tetragonal MnRb2Cl5Br (No. 107) by HSE06 hybrid DFT (remark: doubtful: it includes the strain energy of another functional's geometry) -> formation energy -1.5 eV atom⁻¹
cubic Cr3Si (No. 225) by MACE-MPA-0 (machine-learned potential) -> Voigt–Reuss–Hill shear modulus 66.06 GPa, Hill Young's modulus EH 179.4 GPa, elastic constant C11 287.3 GPa, elastic constant C12 172.3 GPa, elastic constant C44 72.47 GPa, ν_VRH 0.358; vs measured: Cr3Si (Pm-3n): shear modulus = 137 GPa, Young's modulus = 351 GPa, Poisson's ratio = 0.286